Simulation summary

Se2S (P1) (-1.2% biaxial strain in the (001) plane) was studied in N12-SX, where its theoretical smallest direct gap equals 2.484 eV.

trigonal CdHfN₂ (P3m1, No. 156) was studied in B3PW91, where its theoretical smallest direct gap equals 2.557 eV.

Within r2SCAN+D3(BJ), monoclinic TaNO₂F₆ (C2/m, No. 12) (remark: doubtful) is found to have a theoretical smallest direct gap of 4.246 eV.

Within HSE06, Lu3CuGeS7 (P63) (at 10 GPa) is found to have a theoretical smallest direct gap of 2.755 eV.

Measurements on unstrained TiO2 (anatase, I41/amd) find a smallest direct gap of 3.5 eV. Within GFN1-xTB (tight binding), anatase TiO₂ (I4₁/amd, No. 141) (-3% biaxial (001) strain at constant perpendicular cell length) is found to have a theoretical smallest direct gap of 1.806 eV.

Experiment gives Cu2ZnSiSe4 (wurtz-stannite, Pmn21) at ambient pressure a smallest direct gap of 2.35 eV (300 K). wurtzite-stannite Cu₂ZnSiSe₄ (P = 1.5 GPa) was studied in r2SCAN, where its theoretical smallest direct gap equals 1.016 eV.

A freestanding sheet of B₂NSb (biaxially strained in plane by +0.75%) was studied in LAK, where its theoretical smallest direct gap equals 0.383 eV.

InAlTe2 (Cm) (+1.5% uniaxial strain along [100]) was studied in LDA, where its theoretical smallest direct gap equals 0.540 eV.